Compound	Space group	Case	Method	Remark	Result
tetragonal SnSi4Ge5	No. 82	+1.6% uniaxial strain along [001]	DFT-PBEsol	-	computed direct band gap 0.976 eV
SnPbHf2O6	Amm2	-	DFT (LDA)	-	harmonic average of the effective mass of holes over crystal directions 0.542 m0
Bi2Te3-type In2Te3	-	-	r2SCAN+rVV10	-	density of states within about 0.2 eV of the Fermi energy 0.224 states/eV per atom
InCoAu2Sn2	Immm	-	DFT-r2SCAN	doubtful: it relaxed to a cell whose proportions differ from the given one's by over 8%	formation enthalpy 0.07 eV per atom
TiZr2TaSe8	C2/m	+0.75% biaxial strain in the (100) plane	GFN1-xTB (tight binding)	doubtful: it relaxed to a cell whose proportions differ from the given one's by over 8%	density of states within about 0.4 eV of the Fermi energy 0.746 states/eV per atom; strain energy 0.868 meV per atom; average in-plane stress (σxx + σyy)/2 (tensile > 0) 0.747 GPa
rhombohedral Ca2SrP2O8	No. 166	-	r2SCAN+rVV10	-	mean atomic volume 11.7 Å^3/atom
monoclinic ScInGa2O6	No. 8	-	MACE-MPA-0 (machine-learned potential)	-	arithmetic mean of the Voigt and Reuss shear moduli 34.97 GPa; polycrystalline Young's modulus (Hill) 95.54 GPa; νH 0.366; polycrystalline longitudinal sound velocity 5.617 km/s; polycrystalline transverse sound velocity 2.583 km/s; elastic Debye temperature θD 373.1 K
orthorhombic MgSnO2	No. 25	Pmm2 order with 67% unlike pairs	DFT (LDA)	-	formation enthalpy -2.00 eV per atom
Ag3Cu2PdSn2	R3m	-	DFT-PBE	doubtful: it includes the strain energy of another functional's geometry	formation enthalpy 0.02 eV per atom
rhombohedral Co4GeSi3	No. 146	at 8 GPa	GFN1-xTB (tight binding)	-	mean atomic volume 11.2 Å^3/atom
monoclinic LuB3O6	No. 5	-	DFT-PBE	-	mean atomic volume 12.6 Å^3/atom
orthorhombic FeCo3	No. 25	+1% biaxial strain in the (001) plane, other dimensions held	rev-vdW-DF2	-	computed band gap Eg 0.00 eV
zinc-blende GeC	-	+3.6% uniaxial strain along [111]	DFT-r2SCAN	-	lowest ω_opt(Γ) (< 0 if imaginary) 619.6 cm^-1; mean electronic dielectric constant ε∞ 7.796; n_avg (long-wavelength limit, mean over directions) 2.792; optical anisotropy Δn (ne − no) 0.121
orthorhombic Sc3GaN4	No. 47	on the lattice of Sc3InN4	r2SCAN+rVV10	-	bulk modulus B0 163 GPa
hexagonal ReVS2Se2	No. 187	-	revPBE	-	density of states within about 0.2 eV of the Fermi energy 0.539 states/eV per atom; DOS spin polarization near EF -19.40 %; highest spin moment of any atom 0.939 Bohr magnetons
2H-ZnS	-	-1.6% biaxial strain in the (0001) plane	revPBE	-	strain energy 4.587 meV per atom; average in-plane stress (σxx + σyy)/2 (tensile > 0) -2.373 GPa